First-principles data

| formula | space group | theory | remark | formation energy [eV/atom] |
|---|---|---|---|---|
| tetragonal In₂CH₂ | I-4m2 | r²SCAN | - | 0.65 |
| monoclinic Sn₂Pb₃SSe₄ | Cm | MACE-MPA-0 (machine-learned potential) | - | -0.51 |
| cubic Sr₂HfTiO₆ | Fm-3m | RPBE | doubtful: it includes the strain energy of another functional's geometry | -3.17 |
| trigonal Al₅BAs₆ | P3m1 | LAK | - | -0.37 |
| PtCuSn2 | P-3m1 | PBEsol | - | -0.35 |
| tetragonal ordered Cd₀.₅Mg₀.₅Cl₂ | I-4 | MACE-MPA-0 (machine-learned potential) | doubtful: it relaxed to a cell whose proportions differ from the given one's by over 8% | -1.55 |
| Ta₃AlC₂ MAX phase | - | PET-MAD-S 1.6 (machine-learned potential) | - | -0.67 |
| rhombohedral RuCo₃GeSi₃ | R3 | LDA | doubtful: it includes the strain energy of another functional's geometry | -0.59 |
| tetragonal Pb₂AlNbO₆ | P4/mmm | MACE-MPA-0 (machine-learned potential) | - | -2.23 |
| monoclinic SnGe₂Si₃N₈ | C2 | PET-OMat-S (machine-learned potential) | - | -0.45 |
| Mg5CdO6 | Cm | PBEsol | - | -2.39 |
| tetragonal Fe₅Co₃Mn₂ | P4/mmm | PBEsol | - | 0.04 |
| Li4CTe6O | P-62m | MACE-MPA-0 (machine-learned potential) | - | -0.31 |
| trigonal Al₂NP | P3m1 | PBEsol | - | -0.71 |
| orthorhombic Pb₄CGe₃ | Amm2 | PBEsol | - | 0.68 |
| rhombohedral HfWCSi | R3m | MACE-MPA-0 (machine-learned potential) | - | -0.35 |